Relaxed structures from a DFT study of these cases:
- a 2-atom Bi cluster on θ-TaN(0001), with a full layer of NH in the places of the next N
- a single Bi adatom on θ-TaN(0001), with a full layer of NH in the places of the next N
- a 3-atom Bi cluster on θ-TaN(0001), with a full layer of NH in the places of the next N
- a 4-atom Bi cluster on θ-TaN(0001), with a full layer of NH in the places of the next N

They can include metastable forms and reference structures, such as a clean host or a free molecule. Learned potentials proposed many of the starting structures, and made any amorphous part.

A slab (BiH12N48Ta48), relaxed in PBEsol with the first 36 atoms held:
109
Lattice="10.1499 0 0 -5.0749 8.79 0 0 0 29.4" pbc="T T F"
Ta 0 0 2
Ta 5.075 0 2
Ta 2.537 1.465 2
Ta 7.612 1.465 2
Ta 0 2.93 2
Ta 5.075 2.93 2
Ta -2.538 4.395 2
Ta 2.537 4.395 2
Ta 0 5.86 2
Ta 5.075 5.86 2
Ta -2.538 7.325 2
Ta 2.537 7.325 2
N 3.383 0 3.44
N 8.458 0 3.44
N 0.846 1.465 3.44
N 5.921 1.465 3.44
N -1.692 2.93 3.44
N 3.383 2.93 3.44
N 0.846 4.395 3.44
N 5.921 4.395 3.44
N -1.692 5.86 3.44
N 3.383 5.86 3.44
N -4.229 7.325 3.44
N 0.846 7.325 3.44
Ta 0 0 4.88
Ta 5.075 0 4.88
Ta 2.537 1.465 4.88
Ta 7.612 1.465 4.88
Ta 0 2.93 4.88
Ta 5.075 2.93 4.88
Ta -2.538 4.395 4.88
Ta 2.537 4.395 4.88
Ta 0 5.86 4.88
Ta 5.075 5.86 4.88
Ta -2.538 7.325 4.88
Ta 2.537 7.325 4.88
N 3.385 0 6.31
N 8.459 0 6.31
N 0.846 1.465 6.308
N 5.92 1.463 6.31
N -1.692 2.929 6.308
N 3.382 2.931 6.31
N 0.845 4.395 6.308
N 5.92 4.395 6.308
N -1.692 5.859 6.31
N 3.383 5.86 6.308
N -4.229 7.325 6.308
N 0.845 7.327 6.31
Ta 0.004 0.001 7.757
Ta 5.075 0 7.767
Ta 2.541 1.465 7.757
Ta 7.61 1.462 7.757
Ta 0 2.93 7.756
Ta 5.073 2.927 7.757
Ta 2.536 4.399 7.757
Ta 7.611 4.392 7.757
Ta -0.001 5.863 7.757
Ta 5.075 5.86 7.756
Ta -2.535 7.326 7.757
Ta 2.535 7.328 7.757
N 3.399 -0.001 9.175
N 8.465 0 9.151
N 0.854 1.467 9.157
N 5.913 1.451 9.175
N 3.38 2.936 9.151
N 8.455 2.922 9.157
N 0.84 4.401 9.156
N 5.915 4.389 9.157
N -1.695 5.854 9.15
N 3.381 5.868 9.157
N -4.221 7.323 9.156
N 0.837 7.338 9.175
Ta 0.024 -0.001 10.622
Ta 7.628 1.443 10.608
Ta 2.549 1.488 10.608
Ta -0.001 2.93 10.609
Ta 5.048 2.932 10.608
Ta 2.525 4.415 10.622
Ta 7.6 4.375 10.621
Ta -0.027 5.857 10.608
Ta 5.075 5.86 10.609
Ta -2.527 7.3 10.608
Ta 2.552 7.347 10.608
Ta 5.074 -0.001 10.675
N 8.485 0 11.845
N 0.849 1.472 11.846
N 8.461 2.923 11.845
N 3.369 2.953 11.845
N 0.838 4.394 11.846
N 5.912 4.394 11.845
N -1.705 5.837 11.846
N 3.387 5.866 11.846
N 5.924 7.318 11.846
N 3.275 0 11.88
N 5.974 1.558 11.877
N 0.9 7.231 11.879
H 6.208 1.963 12.799
H 1.132 6.825 12.801
H -2.269 8.788 12.8
H 8.467 0.004 12.869
H 0.843 1.504 12.867
H -1.66 2.919 12.867
H 3.382 2.94 12.869
H 0.82 4.377 12.868
H 5.895 4.418 12.867
H -1.695 5.855 12.87
H 3.418 5.877 12.867
H 5.918 7.293 12.868
Bi -0.002 8.789 13.74

A slab (BiH12N48Ta48), relaxed in PBEsol with the first 36 atoms held:
109
Lattice="10.1499 0 0 -5.0749 8.79 0 0 0 29.4" pbc="T T F"
Ta 0 0 2
Ta 5.075 0 2
Ta 2.537 1.465 2
Ta 7.612 1.465 2
Ta 0 2.93 2
Ta 5.075 2.93 2
Ta -2.538 4.395 2
Ta 2.537 4.395 2
Ta 0 5.86 2
Ta 5.075 5.86 2
Ta -2.538 7.325 2
Ta 2.537 7.325 2
N 3.383 0 3.44
N 8.458 0 3.44
N 0.846 1.465 3.44
N 5.921 1.465 3.44
N -1.692 2.93 3.44
N 3.383 2.93 3.44
N 0.846 4.395 3.44
N 5.921 4.395 3.44
N -1.692 5.86 3.44
N 3.383 5.86 3.44
N -4.229 7.325 3.44
N 0.846 7.325 3.44
Ta 0 0 4.88
Ta 5.075 0 4.88
Ta 2.537 1.465 4.88
Ta 7.612 1.465 4.88
Ta 0 2.93 4.88
Ta 5.075 2.93 4.88
Ta -2.538 4.395 4.88
Ta 2.537 4.395 4.88
Ta 0 5.86 4.88
Ta 5.075 5.86 4.88
Ta -2.538 7.325 4.88
Ta 2.537 7.325 4.88
N 3.383 -0.001 6.306
N 8.458 0 6.308
N 0.845 1.465 6.307
N 5.921 1.465 6.306
N -1.692 2.93 6.308
N 3.383 2.931 6.306
N 0.845 4.395 6.308
N 5.921 4.396 6.307
N -1.692 5.86 6.308
N 3.383 5.86 6.308
N -4.229 7.325 6.308
N 0.846 7.324 6.307
Ta 10.149 0 7.759
Ta 2.535 1.465 7.753
Ta 7.612 1.465 7.757
Ta -0.001 2.93 7.758
Ta 5.075 2.931 7.753
Ta -2.537 4.396 7.759
Ta 2.537 4.394 7.757
Ta 0 5.859 7.758
Ta 5.075 5.861 7.758
Ta -2.538 7.325 7.757
Ta 2.538 7.324 7.758
Ta 0 8.788 7.753
N 3.384 0.001 9.143
N 5.919 1.465 9.143
N 3.384 2.929 9.143
N 8.456 0 9.157
N 0.843 1.465 9.154
N 8.456 2.931 9.156
N 0.847 4.393 9.157
N 5.922 4.397 9.154
N -1.69 5.862 9.157
N 3.385 5.858 9.157
N -4.229 7.327 9.157
N 0.847 7.323 9.154
Ta 0.001 0.001 10.615
Ta 5.073 0.002 10.601
Ta 2.539 1.465 10.601
Ta 7.607 1.464 10.619
Ta 0 2.929 10.615
Ta 5.074 2.928 10.601
Ta 2.539 4.391 10.619
Ta 7.611 4.394 10.615
Ta 0 5.861 10.615
Ta 5.074 5.859 10.615
Ta -2.536 7.329 10.619
Ta 2.536 7.325 10.615
N 3.389 0.009 11.828
N 8.46 0.001 11.84
N 0.851 1.466 11.837
N 5.911 1.465 11.828
N -1.689 2.93 11.84
N 3.388 2.922 11.828
N 0.846 4.398 11.84
N 5.918 4.391 11.836
N -1.693 5.86 11.84
N 3.382 5.862 11.84
N -4.229 7.323 11.84
N 0.843 7.33 11.837
H 3.399 0.027 12.879
H 8.446 0.015 12.863
H 0.911 1.469 12.86
H 5.895 1.47 12.878
H 3.4 2.91 12.878
H 8.444 2.923 12.862
H 5.891 4.344 12.86
H 0.864 4.392 12.862
H 3.384 5.844 12.862
H -1.693 5.882 12.862
H -4.21 7.335 12.862
H 0.817 7.384 12.86
Bi 4.232 1.47 14.729

A slab (BiH12N48Ta48), relaxed in PBEsol with the first 36 atoms held:
109
Lattice="10.1499 0 0 -5.0749 8.79 0 0 0 29.4" pbc="T T F"
Ta 0 0 2
Ta 5.075 0 2
Ta 2.537 1.465 2
Ta 7.612 1.465 2
Ta 0 2.93 2
Ta 5.075 2.93 2
Ta -2.538 4.395 2
Ta 2.537 4.395 2
Ta 0 5.86 2
Ta 5.075 5.86 2
Ta -2.538 7.325 2
Ta 2.537 7.325 2
N 3.383 0 3.44
N 8.458 0 3.44
N 0.846 1.465 3.44
N 5.921 1.465 3.44
N -1.692 2.93 3.44
N 3.383 2.93 3.44
N 0.846 4.395 3.44
N 5.921 4.395 3.44
N -1.692 5.86 3.44
N 3.383 5.86 3.44
N -4.229 7.325 3.44
N 0.846 7.325 3.44
Ta 0 0 4.88
Ta 5.075 0 4.88
Ta 2.537 1.465 4.88
Ta 7.612 1.465 4.88
Ta 0 2.93 4.88
Ta 5.075 2.93 4.88
Ta -2.538 4.395 4.88
Ta 2.537 4.395 4.88
Ta 0 5.86 4.88
Ta 5.075 5.86 4.88
Ta -2.538 7.325 4.88
Ta 2.537 7.325 4.88
N 3.382 0.001 6.309
N 8.458 -0.001 6.309
N 0.846 1.465 6.309
N 5.921 1.466 6.31
N -1.692 2.93 6.309
N 3.383 2.93 6.311
N 0.846 4.396 6.31
N 5.92 4.394 6.309
N -1.693 5.86 6.309
N 3.382 5.86 6.308
N -4.23 7.324 6.309
N 0.845 7.325 6.309
Ta 0.001 -0.001 7.757
Ta 5.073 0 7.756
Ta 2.537 1.464 7.762
Ta 7.616 1.462 7.758
Ta 0.001 2.928 7.756
Ta 5.074 2.926 7.757
Ta 2.534 4.393 7.757
Ta 7.61 4.394 7.757
Ta -0.004 5.862 7.758
Ta 5.073 5.857 7.758
Ta -2.539 7.326 7.757
Ta 2.538 7.323 7.757
N 3.38 0.012 9.166
N 0.858 1.468 9.166
N 5.928 1.456 9.158
N -1.683 2.929 9.16
N 3.376 2.918 9.169
N 0.834 4.397 9.158
N 5.92 4.387 9.159
N -1.7 5.867 9.159
N 3.377 5.855 9.159
N -4.229 7.325 9.157
N 0.84 7.332 9.16
N 3.393 8.786 9.159
Ta 5.091 0.014 10.605
Ta 2.546 1.48 10.634
Ta 7.635 1.456 10.622
Ta 5.084 2.906 10.616
Ta 0.004 2.951 10.605
Ta -2.534 4.39 10.611
Ta 2.512 4.391 10.616
Ta 5.068 5.848 10.618
Ta -0.019 5.875 10.622
Ta -2.55 7.323 10.615
Ta 2.531 7.325 10.611
Ta 5.079 8.778 10.616
N 3.419 2.993 11.844
N 5.925 4.389 11.844
N -1.706 5.85 11.849
N 3.376 5.861 11.844
N 5.904 7.296 11.837
N 3.382 8.773 11.849
N 5.935 1.466 11.854
N -1.683 2.924 11.862
N 0.839 4.408 11.854
N 0.836 7.33 11.862
N 0.82 1.381 11.991
N -1.752 8.726 11.991
H 0.171 1.977 12.559
H -0.912 8.46 12.56
H 5.953 1.499 12.875
H 8.383 2.999 12.878
H 3.468 3.078 12.869
H 0.858 4.44 12.875
H 5.913 4.404 12.864
H -1.742 5.869 12.87
H 3.395 5.858 12.864
H -4.227 7.329 12.866
H 0.943 7.295 12.878
H 3.416 8.751 12.87
Bi 2.192 0.866 13.719

A slab (BiH12N48Ta48, net moment 3.8 μB), relaxed in r2SCAN+rVV10 with the first 36 atoms held:
109
Lattice="10.1499 0 0 -5.0749 8.79 0 0 0 29.4" pbc="T T F"
Ta 0 0 2
Ta 5.075 0 2
Ta 2.537 1.465 2
Ta 7.612 1.465 2
Ta 0 2.93 2
Ta 5.075 2.93 2
Ta -2.538 4.395 2
Ta 2.537 4.395 2
Ta 0 5.86 2
Ta 5.075 5.86 2
Ta -2.538 7.325 2
Ta 2.537 7.325 2
N 3.383 0 3.44
N 8.458 0 3.44
N 0.846 1.465 3.44
N 5.921 1.465 3.44
N -1.692 2.93 3.44
N 3.383 2.93 3.44
N 0.846 4.395 3.44
N 5.921 4.395 3.44
N -1.692 5.86 3.44
N 3.383 5.86 3.44
N -4.229 7.325 3.44
N 0.846 7.325 3.44
Ta 0 0 4.88
Ta 5.075 0 4.88
Ta 2.537 1.465 4.88
Ta 7.612 1.465 4.88
Ta 0 2.93 4.88
Ta 5.075 2.93 4.88
Ta -2.538 4.395 4.88
Ta 2.537 4.395 4.88
Ta 0 5.86 4.88
Ta 5.075 5.86 4.88
Ta -2.538 7.325 4.88
Ta 2.537 7.325 4.88
N 3.383 0.001 6.315
N 8.459 0 6.315
N 0.846 1.465 6.315
N 5.922 1.465 6.316
N -1.692 2.93 6.314
N 3.383 2.93 6.316
N 0.845 4.396 6.316
N 5.921 4.394 6.314
N -1.693 5.861 6.315
N 3.382 5.86 6.314
N -4.229 7.325 6.315
N 0.845 7.325 6.314
Ta 0.002 0 7.771
Ta 5.073 0 7.768
Ta 2.537 1.465 7.773
Ta 7.617 1.463 7.769
Ta 0 2.928 7.768
Ta 5.075 2.926 7.768
Ta 2.534 4.394 7.768
Ta 7.611 4.395 7.769
Ta -0.005 5.863 7.769
Ta 5.074 5.858 7.769
Ta -2.539 7.327 7.771
Ta 2.537 7.324 7.769
N 3.379 0.012 9.182
N 0.858 1.467 9.182
N 5.928 1.456 9.176
N -1.683 2.929 9.177
N 3.377 2.92 9.188
N 0.835 4.397 9.176
N 5.921 4.386 9.176
N -1.701 5.868 9.178
N 3.375 5.856 9.176
N -4.229 7.326 9.178
N 0.841 7.332 9.177
N 3.395 8.786 9.178
Ta 5.09 0.012 10.631
Ta 7.634 1.457 10.646
Ta 0.003 2.95 10.631
Ta 5.091 2.9 10.639
Ta -2.531 4.388 10.635
Ta 2.503 4.394 10.639
Ta -0.018 5.875 10.646
Ta 5.072 5.856 10.634
Ta -2.548 7.326 10.648
Ta 2.528 7.328 10.635
Ta -5.07 8.782 10.648
Ta 2.548 1.483 10.654
N 5.934 1.463 11.883
N -1.686 2.925 11.89
N 3.417 2.989 11.873
N 0.837 4.405 11.883
N 5.916 4.395 11.865
N -1.707 5.849 11.879
N 3.385 5.856 11.865
N 0.839 7.328 11.89
N 5.902 7.293 11.868
N 3.381 8.771 11.879
N 0.827 1.379 12.048
N -1.757 8.731 12.048
H 0.183 1.972 12.599
H -0.921 8.469 12.599
H 5.961 1.496 12.895
H 8.381 2.999 12.897
H 3.498 3.129 12.877
H 0.853 4.446 12.895
H 5.903 4.411 12.877
H -1.735 5.855 12.892
H 3.406 5.853 12.877
H 5.875 7.246 12.882
H 0.944 7.293 12.897
H 3.4 8.75 12.892
Bi 2.183 0.852 13.749

A slab (BiH12N48Ta48), relaxed in RPBE with the first 36 atoms held:
109
Lattice="10.1499 0 0 -5.0749 8.79 0 0 0 29.4" pbc="T T F"
Ta 0 0 2
Ta 5.075 0 2
Ta 2.537 1.465 2
Ta 7.612 1.465 2
Ta 0 2.93 2
Ta 5.075 2.93 2
Ta -2.538 4.395 2
Ta 2.537 4.395 2
Ta 0 5.86 2
Ta 5.075 5.86 2
Ta -2.538 7.325 2
Ta 2.537 7.325 2
N 3.383 0 3.44
N 8.458 0 3.44
N 0.846 1.465 3.44
N 5.921 1.465 3.44
N -1.692 2.93 3.44
N 3.383 2.93 3.44
N 0.846 4.395 3.44
N 5.921 4.395 3.44
N -1.692 5.86 3.44
N 3.383 5.86 3.44
N -4.229 7.325 3.44
N 0.846 7.325 3.44
Ta 0 0 4.88
Ta 5.075 0 4.88
Ta 2.537 1.465 4.88
Ta 7.612 1.465 4.88
Ta 0 2.93 4.88
Ta 5.075 2.93 4.88
Ta -2.538 4.395 4.88
Ta 2.537 4.395 4.88
Ta 0 5.86 4.88
Ta 5.075 5.86 4.88
Ta -2.538 7.325 4.88
Ta 2.537 7.325 4.88
N 3.383 0.001 6.336
N 8.459 0 6.336
N 0.846 1.465 6.336
N 5.921 1.466 6.337
N -1.692 2.93 6.335
N 3.383 2.93 6.338
N 0.846 4.396 6.337
N 5.92 4.394 6.335
N -1.692 5.861 6.336
N 3.383 5.86 6.335
N -4.229 7.325 6.337
N 0.846 7.325 6.335
Ta 0.002 0 7.814
Ta 5.073 0.001 7.812
Ta 2.538 1.465 7.819
Ta 7.616 1.463 7.812
Ta 0.001 2.929 7.812
Ta 5.075 2.928 7.812
Ta 2.536 4.394 7.812
Ta 7.611 4.396 7.812
Ta -0.004 5.863 7.812
Ta 5.074 5.858 7.812
Ta -2.538 7.327 7.814
Ta 2.538 7.324 7.812
N 3.38 0.013 9.25
N 0.859 1.469 9.25
N 5.928 1.457 9.239
N -1.682 2.929 9.241
N 0.835 4.397 9.239
N 5.92 4.388 9.239
N -1.7 5.869 9.241
N 3.377 5.855 9.239
N -4.228 7.327 9.24
N 0.84 7.333 9.241
N 3.395 8.787 9.241
N 3.377 2.919 9.253
Ta 5.093 0.014 10.716
Ta 7.637 1.458 10.732
Ta 5.086 2.907 10.725
Ta 0.003 2.953 10.716
Ta -2.534 4.392 10.721
Ta 2.512 4.393 10.725
Ta 5.068 5.848 10.726
Ta -0.018 5.878 10.732
Ta -2.548 7.326 10.732
Ta 2.533 7.327 10.721
Ta -5.069 8.781 10.732
Ta 2.546 1.481 10.755
N 5.935 1.467 11.989
N -1.685 2.926 11.998
N 3.421 2.995 11.979
N 0.84 4.409 11.989
N 5.926 4.391 11.978
N -1.704 5.849 11.986
N 3.377 5.863 11.978
N 0.838 7.329 11.998
N 5.901 7.292 11.971
N 3.38 8.774 11.986
N 0.828 1.373 12.156
N -1.763 8.729 12.156
H 0.186 1.974 12.709
H -0.922 8.474 12.709
H 5.957 1.499 13.007
H 8.386 2.995 13.011
H 3.48 3.098 12.997
H 0.857 4.443 13.007
H 5.917 4.403 12.996
H -1.735 5.859 13.004
H 3.392 5.861 12.996
H 0.938 7.295 13.011
H 5.904 7.298 12.994
H 3.404 8.752 13.004
Bi 2.183 0.851 13.947

A slab (BiH12N48Ta48, net moment 2.8 μB), relaxed in PBEsol with the first 36 atoms held:
109
Lattice="10.1499 0 0 -5.0749 8.79 0 0 0 29.4" pbc="T T F"
Ta 0 0 2
Ta 5.075 0 2
Ta 2.537 1.465 2
Ta 7.612 1.465 2
Ta 0 2.93 2
Ta 5.075 2.93 2
Ta -2.538 4.395 2
Ta 2.537 4.395 2
Ta 0 5.86 2
Ta 5.075 5.86 2
Ta -2.538 7.325 2
Ta 2.537 7.325 2
N 3.383 0 3.44
N 8.458 0 3.44
N 0.846 1.465 3.44
N 5.921 1.465 3.44
N -1.692 2.93 3.44
N 3.383 2.93 3.44
N 0.846 4.395 3.44
N 5.921 4.395 3.44
N -1.692 5.86 3.44
N 3.383 5.86 3.44
N -4.229 7.325 3.44
N 0.846 7.325 3.44
Ta 0 0 4.88
Ta 5.075 0 4.88
Ta 2.537 1.465 4.88
Ta 7.612 1.465 4.88
Ta 0 2.93 4.88
Ta 5.075 2.93 4.88
Ta -2.538 4.395 4.88
Ta 2.537 4.395 4.88
Ta 0 5.86 4.88
Ta 5.075 5.86 4.88
Ta -2.538 7.325 4.88
Ta 2.537 7.325 4.88
N 3.383 0 6.307
N 8.458 0 6.308
N 0.845 1.465 6.308
N 5.921 1.465 6.308
N -1.692 2.93 6.308
N 3.383 2.93 6.308
N 0.846 4.395 6.308
N 5.921 4.395 6.308
N -1.692 5.86 6.308
N 3.383 5.86 6.308
N -4.23 7.325 6.308
N 0.846 7.325 6.308
Ta -0.001 0 7.758
Ta 5.075 0 7.756
Ta 2.537 1.465 7.758
Ta 7.612 1.465 7.758
Ta 0 2.93 7.759
Ta 5.075 2.93 7.758
Ta -2.538 4.395 7.758
Ta 2.537 4.395 7.758
Ta 0 5.86 7.758
Ta 5.075 5.86 7.759
Ta -2.538 7.325 7.758
Ta 2.537 7.324 7.758
N 3.383 0 9.153
N 8.457 0 9.157
N 0.845 1.464 9.157
N 5.92 1.465 9.153
N -1.692 2.931 9.157
N 3.384 2.929 9.156
N 0.846 4.395 9.157
N 5.921 4.395 9.157
N -1.691 5.861 9.156
N 3.383 5.859 9.157
N -4.23 7.326 9.157
N 0.845 7.325 9.153
Ta 5.075 0 10.606
Ta 10.149 0 10.614
Ta 2.538 1.464 10.613
Ta 7.611 1.465 10.613
Ta 0 2.93 10.613
Ta 5.075 2.929 10.613
Ta -2.537 4.396 10.614
Ta 2.538 4.394 10.614
Ta 0 5.861 10.613
Ta 5.075 5.86 10.613
Ta -2.537 7.326 10.613
Ta 2.536 7.325 10.613
N 3.382 0 11.837
N 8.457 0 11.843
N 0.845 1.466 11.843
N 5.921 1.466 11.837
N -1.691 2.931 11.843
N 3.384 2.929 11.842
N 0.846 4.395 11.843
N 5.921 4.396 11.843
N -1.691 5.861 11.842
N 3.384 5.86 11.843
N -4.23 7.325 11.843
N 0.846 7.325 11.837
H 3.413 0.002 12.868
H 8.432 0.002 12.864
H 5.907 1.442 12.868
H 0.855 1.464 12.863
H 3.397 2.909 12.864
H 8.453 2.926 12.863
H 0.845 4.406 12.863
H 5.92 4.388 12.863
H -1.677 5.885 12.864
H 3.378 5.868 12.863
H -4.22 7.33 12.863
H 0.832 7.352 12.868
Bi 5.074 0 15.128

A slab (BiH12N48Ta48, net moment 2.8 μB), relaxed in PBEsol with the first 36 atoms held:
109
Lattice="10.1499 0 0 -5.0749 8.79 0 0 0 29.4" pbc="T T F"
Ta 0 0 2
Ta 5.075 0 2
Ta 2.537 1.465 2
Ta 7.612 1.465 2
Ta 0 2.93 2
Ta 5.075 2.93 2
Ta -2.538 4.395 2
Ta 2.537 4.395 2
Ta 0 5.86 2
Ta 5.075 5.86 2
Ta -2.538 7.325 2
Ta 2.537 7.325 2
N 3.383 0 3.44
N 8.458 0 3.44
N 0.846 1.465 3.44
N 5.921 1.465 3.44
N -1.692 2.93 3.44
N 3.383 2.93 3.44
N 0.846 4.395 3.44
N 5.921 4.395 3.44
N -1.692 5.86 3.44
N 3.383 5.86 3.44
N -4.229 7.325 3.44
N 0.846 7.325 3.44
Ta 0 0 4.88
Ta 5.075 0 4.88
Ta 2.537 1.465 4.88
Ta 7.612 1.465 4.88
Ta 0 2.93 4.88
Ta 5.075 2.93 4.88
Ta -2.538 4.395 4.88
Ta 2.537 4.395 4.88
Ta 0 5.86 4.88
Ta 5.075 5.86 4.88
Ta -2.538 7.325 4.88
Ta 2.537 7.325 4.88
N 3.383 -0.001 6.308
N 8.458 0 6.308
N 0.846 1.465 6.308
N 5.921 1.465 6.308
N -1.692 2.93 6.308
N 3.383 2.93 6.307
N 0.846 4.395 6.308
N 5.921 4.395 6.308
N -1.692 5.86 6.308
N 3.383 5.86 6.308
N -4.229 7.325 6.308
N 0.846 7.325 6.308
Ta -0.001 0 7.758
Ta 5.075 -0.001 7.758
Ta 2.538 1.465 7.756
Ta 7.612 1.465 7.759
Ta -0.001 2.93 7.757
Ta 5.075 2.93 7.757
Ta -2.538 4.395 7.758
Ta 2.538 4.395 7.757
Ta 0 5.86 7.758
Ta 5.075 5.86 7.759
Ta -2.537 7.325 7.759
Ta 2.537 7.325 7.759
N 3.383 0.001 9.155
N 8.458 0.001 9.158
N 0.847 1.465 9.153
N 5.919 1.464 9.157
N 3.383 2.929 9.152
N 8.457 2.929 9.157
N 0.846 4.394 9.155
N 5.92 4.396 9.157
N -1.692 5.861 9.158
N 3.385 5.86 9.157
N -4.228 7.326 9.158
N 0.845 7.325 9.158
Ta 0.001 0.001 10.613
Ta 5.074 0 10.615
Ta 2.537 1.466 10.607
Ta 7.612 1.464 10.615
Ta 0 2.929 10.612
Ta 5.074 2.929 10.612
Ta -2.538 4.394 10.612
Ta 2.537 4.394 10.611
Ta 0 5.859 10.613
Ta 5.075 5.86 10.616
Ta -2.537 7.327 10.616
Ta 2.538 7.324 10.613
N 3.384 0.001 11.842
N 0.843 1.466 11.837
N 5.92 1.466 11.843
N -1.692 2.931 11.843
N 3.385 2.934 11.835
N 0.846 4.394 11.841
N 5.923 4.395 11.843
N -1.691 5.857 11.842
N 3.383 5.86 11.844
N -4.229 7.326 11.845
N 0.848 7.323 11.842
N 3.382 8.788 11.843
H 3.364 0.043 12.871
H 8.467 0.003 12.864
H 0.864 1.472 12.867
H 5.893 1.469 12.864
H -1.679 2.927 12.863
H 3.377 2.922 12.867
H 0.86 4.376 12.862
H 5.915 4.389 12.863
H 3.379 5.837 12.864
H -1.688 5.853 12.862
H -4.217 7.347 12.865
H 0.849 7.32 12.862
Bi 2.515 1.638 15.111

A slab (BiH12N48Ta48, net moment 4.1 μB), relaxed in r2SCAN+rVV10 with the first 36 atoms held:
109
Lattice="10.1499 0 0 -5.0749 8.79 0 0 0 29.4" pbc="T T F"
Ta 0 0 2
Ta 5.075 0 2
Ta 2.537 1.465 2
Ta 7.612 1.465 2
Ta 0 2.93 2
Ta 5.075 2.93 2
Ta -2.538 4.395 2
Ta 2.537 4.395 2
Ta 0 5.86 2
Ta 5.075 5.86 2
Ta -2.538 7.325 2
Ta 2.537 7.325 2
N 3.383 0 3.44
N 8.458 0 3.44
N 0.846 1.465 3.44
N 5.921 1.465 3.44
N -1.692 2.93 3.44
N 3.383 2.93 3.44
N 0.846 4.395 3.44
N 5.921 4.395 3.44
N -1.692 5.86 3.44
N 3.383 5.86 3.44
N -4.229 7.325 3.44
N 0.846 7.325 3.44
Ta 0 0 4.88
Ta 5.075 0 4.88
Ta 2.537 1.465 4.88
Ta 7.612 1.465 4.88
Ta 0 2.93 4.88
Ta 5.075 2.93 4.88
Ta -2.538 4.395 4.88
Ta 2.537 4.395 4.88
Ta 0 5.86 4.88
Ta 5.075 5.86 4.88
Ta -2.538 7.325 4.88
Ta 2.537 7.325 4.88
N 3.383 0 6.314
N 8.458 0 6.315
N 0.846 1.465 6.314
N 5.92 1.465 6.314
N -1.692 2.93 6.314
N 3.383 2.93 6.315
N 0.846 4.395 6.314
N 5.921 4.395 6.314
N -1.692 5.86 6.315
N 3.383 5.86 6.314
N -4.229 7.325 6.314
N 0.846 7.325 6.314
Ta 0 0 7.769
Ta 5.075 0 7.77
Ta 2.537 1.465 7.769
Ta 7.612 1.465 7.769
Ta 0 2.93 7.77
Ta 5.075 2.93 7.769
Ta -2.538 4.395 7.769
Ta 2.537 4.395 7.769
Ta 0 5.86 7.769
Ta 5.075 5.86 7.77
Ta -2.538 7.325 7.769
Ta 2.537 7.325 7.769
N 3.39 0 9.173
N 8.459 0 9.171
N 0.843 1.47 9.174
N 5.917 1.459 9.173
N -1.686 2.93 9.174
N 3.383 2.93 9.171
N 0.843 4.39 9.174
N 5.918 4.4 9.174
N -1.692 5.86 9.171
N 3.389 5.86 9.174
N 0.842 7.331 9.173
N 5.918 7.32 9.174
Ta 5.075 0 10.643
Ta 10.136 0 10.638
Ta 2.546 1.48 10.636
Ta 7.621 1.45 10.636
Ta 0 2.93 10.642
Ta 5.058 2.93 10.636
Ta -2.531 4.407 10.638
Ta 2.544 4.383 10.638
Ta -0.017 5.86 10.636
Ta 5.075 5.86 10.642
Ta -2.529 7.31 10.636
Ta 2.546 7.34 10.636
N 3.361 0 11.863
N 8.46 0 11.867
N 0.852 1.453 11.868
N 5.931 1.484 11.863
N 3.382 2.931 11.867
N 8.444 2.93 11.868
N 0.852 4.407 11.868
N 5.927 4.383 11.868
N -1.693 5.859 11.867
N 3.37 5.86 11.868
N -4.223 7.337 11.868
N 0.856 7.306 11.863
H 3.321 0 12.878
H 8.447 0 12.879
H 0.868 1.434 12.88
H 5.951 1.518 12.878
H 3.388 2.921 12.879
H 8.421 2.926 12.88
H 0.861 4.429 12.88
H 5.936 4.361 12.88
H -1.687 5.87 12.879
H 3.345 5.864 12.88
H 0.876 7.272 12.879
H -4.207 7.356 12.88
Bi 5.074 0 15.184
